First-principles data

When a (010)-oriented LaPd surface (Cmcm, #63) (La termination above Pd) is calculated with r2SCAN meta-GGA, the La surface-atom displacement along the outward normal, referenced to the slab center is -0.03 angstrom. We ran r2SCAN meta-GGA on a (001) slab of platinum pyrophosphate (PtP2O7) (P2_1/c, #14) (a half-occupied layer of O termination above O, P, PO2, a half-occupied layer of O and O) and found that its O surface-atom displacement along the outward normal, referenced to the slab center is 0.10 angstrom. We ran r2SCAN meta-GGA on a (101)-oriented K2NiF4-type Ba2RuO4 surface (a half-occupied layer of O termination above Ba) and found that its O surface-atom displacement along the outward normal, referenced to the slab center is -0.01 angstrom. We ran r2SCAN meta-GGA on the (110) surface of Nb3B3C (Cmcm) (ending in Nb over Nb and C) and found that its Nb surface-atom displacement along the outward normal, referenced to the slab center is -0.16 angstrom. We ran r2SCAN+rVV10 on a (010)-oriented K2SnBi surface (Pbcm, #57) (K termination above Bi) and found that its K surface-atom displacement along the outward normal, referenced to the slab center is -0.26 angstrom. When a (101)-oriented BaIn4 surface (I4/mmm, #139) (a half-occupied layer of Ba termination above In) is calculated with r2SCAN meta-GGA, the Ba surface-atom displacement along the outward normal, referenced to the slab center is -0.41 angstrom. We ran r2SCAN+rVV10 on the (001) surface of BaSe3 (P-421m) (ending in 2 Se over Se) and found that its Se surface-atom displacement along the outward normal, referenced to the slab center is -0.10 angstrom. When the (100) surface of RbCdBr3 (Pnma) (ending in Br over Rb) is calculated with r2SCAN+rVV10, the Br surface-atom displacement along the outward normal, referenced to the slab center is -0.05 angstrom.